Task: estimate the DFT-HSE06 result for Sr2AlSbO6 (I4/m).
Answer: theoretical band-gap energy 4.28 eV

Task: estimate the DFT-HSE06 result for AcWN₃ (R3c).
Answer: theoretical band-gap energy 1.84 eV